DFT results

Q: What does PBEsol give for the (11-20) surface of MnFe3 [R-3m] (3.6 Å film) (remark: doubtful)?
A: The E_vac − EF is 4.58 eV.

Task: estimate the PBE result for the (010) face of D011 NiAl3 (7.4 Å film).
Answer: E_vac − EF 3.72 eV

Q: What does PBE give for the (110) face of Co2ZnSn [P4/mmm] (6.4 Å film)?
A: The E_vac − EF is 4.57 eV.

Task: estimate the PBE result for the (010) surface of Mo3WSi8 [Immm] (3.9 Å film).
Answer: E_vac − EF 4.44 eV

Task: estimate the PBEsol result for the (010) face of CrFeB2 [Pmc21] (12.2 Å film).
Answer: E_vac − EF 4.61 eV

Task: estimate the WC result for the (010) face of Sb4Se3Te3 [C2/m] (6.2 Å film).
Answer: E_vac − EF 4.66 eV

Task: estimate the PBEsol result for a (001) film of Co3Pd2 (about 8 Å thick ({210} on the underlying cubic axes), with Ag for the outermost Pd).
Answer: E_vac − EF 4.29 eV

Task: estimate the PBE result for the (100) face of V2Al5 [P4/mbm] (9.0 Å film).
Answer: E_vac − EF 3.88 eV

Task: estimate the vdW-DF-cx result for the (111) face of SrBi3 [Pm-3m] (5.8 Å film).
Answer: E_vac − EF 3.45 eV

Task: estimate the PBEsol result for the (11-20) face of ZrWN2 [P-6m2] (7.3 Å film).
Answer: E_vac − EF 2.90 eV

Task: estimate the revPBE result for the (001) surface of α-MnS [Fm-3m] (20.4 Å film) (remark: not the ground state).
Answer: E_vac − EF 3.90 eV

Q: What does PBE give for the (100) face of TiNbGe2Si2 [C2] (4.3 Å film)?
A: The E_vac − EF is 4.32 eV.